Simulation summary

compound; symmetry; system; theory; remark; result
HfZrO₄; #7; substitutional La on the Zr site next to substitutional C on the O site, polar orthorhombic phase, Hf and Zr in alternate (001) planes, charge 0, spin 1/2, on the O site with 1 Hf and 2 Zr at a mean 2.11 Å, about C1 symmetry, nucleus: O with 1 C at 1.44 Å, 2 Hf at 2.28 to 2.37 Å and 2 Zr at 2.37 to 2.38 Å, 1.44 Å from the atom with the most spin; HSE06 hybrid DFT; -; "isotropic hyperfine parameter a for ¹⁷O -10.4 MHz; axial component of the ¹⁷O hyperfine tensor, (A∥ − A_iso)/2 -15.3 MHz; eQV_zz/h at the ¹⁷O nucleus -6.94 MHz; η_Q 0.31; net spin within the atom's Voronoi cell 0.093 electrons; s-orbital spin population in the atom's PAW sphere 0.002 electrons"
(101) surface of α-cristobalite SiO₂ with 4.9 Q³ silanols/nm²; -; band of the O-H stretch of OH bonded to Hf and Si (one mode per cell) at the reacting site after the step O-HfCl(OH)2* + H2O → O-Hf(OH)3* + HCl (earlier: HfCl4 binds at O-H and loses Cl as HCl, then H2O replaces the grafted group's Cl with OH, releasing HCl (twice)), in-plane cell area of 1.6 nm²; r2SCAN+rVV10; "not checked against measurements; the product may have lower forms"; IR intensity per cell from the dynamic dipole normal to the surface 13 km/mol
Ti(OiPr)4 adsorbed on chlorinated rutile TiO2(110), with 2.6 terminal Cl and 2.6 bridging Cl per nm²; -; coverage 0.44 per nm², intact; RPBE-D3//r2SCAN+rVV10; "not checked against measurements; partly dissociated, with a bond stretched by over 18%; depends on the slab's thickness; a bond of the surface opens"; binding energy to the surface (negative if bound) -1.39 eV
amorphous oxide of Ga and Zn in the atomic ratio 1:5; -; "O atom (neighbours Zn at 1.94 Å (which has 4 O), Zn at 1.97 Å (4 O), Zn at 1.98 Å (4 O), Zn at 2.05 Å (3 O); 2.85 Å from the defect) at an O vacancy (charge 0; the missing O was bonded to 4 Zn; nearest metals Zn at 1.3 Å, Zn at 1.7 Å, Zn at 1.8 Å, Zn at 2.9 Å and Zn at 3.5 Å)"; LAK ΔSCF on r2SCAN geometries; "not checked against measurements; a learned potential made the glass"; E_B(O 1s) − ⟨E_B(O 1s, defect-free film)⟩ -0.45 eV
CH₂CH* dissociation to C₂H₂* + H* over Si-terminated HfSi(210) (lattice constants b < c < a); -; -; optB88-vdW//rev-vdW-DF2; the same calculation in rev-vdW-DF2 missed its lab check; E_TS − E_IS, with the adsorbed reactant as initial state 1.11 eV
the reaction Si2H6* → SiH3SiH2* + H* on Si-terminated tetragonal WSi2(112) precovered with 12.9 O per nm²; -; 1.24 nm² cell; rev-vdW-DF2; "not checked against measurements; the surface itself rearranges; may include a further rebuilding of the surface"; surface reaction energy ΔE, each adsorbate in its own cell -0.19 eV
the Σ7 (0001) twist grain boundary in hcp Ti; -; -; r2SCAN meta-GGA; this method missed its lab check; "grain boundary formation energy 0.387 J m-2; excess volume divided by interface area, δV 0.07 Å"
CuAu-I ordered InGaAs₂; #115; substitutional Be on the Ga site, ordered alloy, lowest-energy configuration for each charge state; HSE06 hybrid DFT; not checked against measurements; "change in charged-state formation energy at E_F = VBM, q = -1, hydrostatic ΔV/V = -1.5% -90 meV; change in charged-state formation energy at E_F = VBM, q = -1, hydrostatic ΔV/V = +1.5% 85 meV; E_form(ε_biax = -2%) − E_form(ε_biax = 0), (001) plane, q = -1, E_F = E_V -204 meV; E_form(ε_biax = +2%) − E_form(ε_biax = 0), (001) plane, q = -1, E_F = E_V 146 meV; E_form(ε = -1%) − E_form(ε = 0), uniaxial σ ∥ [100] in tetragonal indexing, q = -1, E_F = E_V -87 meV; E_form(ε = +1%) − E_form(ε = 0), uniaxial σ ∥ [100] in tetragonal indexing, q = -1, E_F = E_V 10 meV"
Mo interstitial in a-GeSe; -; in charge state +6, E_F = (E_VBM + E_CBM)/2, averaged over the most favourable site per cell; r2SCAN+rVV10 on r2SCAN geometries; "not checked against measurements; a learned potential made the glass; an electronic state is unsure"; "dissolution energy relative to bulk Mo 3.60 eV; solution energy relative to a free Mo atom -2.39 eV"
gas-phase ligand-exchange reaction SiHCl(CH₃)₂ + AlH₃ → SiH₂ClCH₃ + AlH₂(CH₃); -; -; r2SCAN-D4//ωB97X-D3(BJ); not checked against measurements; ΔH_rxn at 298 K 6.6 kJ mol⁻¹
monoclinic Ga₂O₃; -; substitutional Be on the Ga site, gallium site having 4 oxygen neighbours, mean distance 1.84 Å, excess of spin-up over spin-down worth 1 μB at charge 0 and 0 μB at charge -1; HSE06 + one-dimensional multiphonon theory; "the carrier changes its orbital on the way; such values missed their lab check badly, and real capture can be far faster"; "electron trapping cross-section at room temperature, direct multiphonon mechanism, trap charge 0 before capture 1.4e-20 cm²; electron trapping cross-section at 150 K, direct multiphonon mechanism, trap charge 0 before capture 2.4e-21 cm²; electron trapping cross-section at 450 K, direct multiphonon mechanism, trap charge 0 before capture 7.1e-20 cm²; C_n (300 K, direct multiphonon capture, defect charge q = 0 before capture) 3.2e-13 cm³/s; thermal activation energy of σ_n near 300 K, electron capture at q = 0 0.10 eV"
clean amorphous Al₂O₃ surface; -; ligand transfer O* + COCl2 → O-COCl* + Cl*, which hands Cl to a top Al atom (originally bonded to 3 O), surface area of 1.11 nm² per cell; rev-vdW-DF2//r2SCAN+rVV10; "not checked against measurements; one patch of a glass that a learned potential made; the ligand ends on another atom"; reaction energy from the separated reactants to the product -2.03 eV
(1̄11) surface of monoclinic HfO₂, hydroxylated with 2.3 terminal and 2.3 bridging OH per nm²; -; "reaction O-H* + O-Si(SiCl3)Cl2* → (O)2Si(SiCl3)Cl* + HCl (later ligand exchange; following O-H* + Si2Cl6 → O-Si(SiCl3)Cl2* + HCl; the grafted Si is bonded to one OH of the surface; SiCl3 = trichlorosilyl), in-plane supercell area of 1.31 nm²"; r2SCAN+rVV10; "a surface group had already gained or lost an atom, unlike in the equation; the starting fragment isn't quite the equation's"; zero-point energy correction to ΔE, products separated -0.13 eV
rutile SnO₂; -; substitutional Y on the Sn site, total magnetic moment 2 μB for q = +1 and 1 μB for q = 0; HISS; such values missed their lab check; "E_em for electron capture at q = +1 (vertical, if radiative) 1.62 eV; E_abs for hole photoemission to the valence band from q = +1 (vertical) 2.43 eV"
MgO; -; substitutional Ti on the Mg site next to substitutional F on the O site, charge +1, spin 1, about C4v symmetry, nucleus: F with 5 Mg at 2.10 to 2.22 Å and 1 Ti at 2.24 Å, part of the defect, 2.24 Å from the atom with the most spin; HSE06 hybrid DFT; in a test radical the isotropic part was over 25% off the all-electron value; "smallest-magnitude ¹⁹F HFC tensor principal component 12.2 MHz; intermediate-magnitude principal value of the ¹⁹F hyperfine tensor 12.2 MHz; largest-magnitude principal value of the ¹⁹F hyperfine tensor -16.3 MHz; core contribution to the ¹⁹F Fermi-contact hyperfine coupling -8.82 MHz"
Zr; #194; substitutional Si on the Zr site at a prismatic ⟨a⟩ edge dislocation, b = 1/3⟨11-20⟩, ξ ∥ [0001], gliding on (11̄00), periodic images of the defect 10.2 Å apart along the line; r2SCAN on PBEsol geometries; this method missed its lab check in other metals; defect–dislocation binding energy, positive for attraction 0.87 eV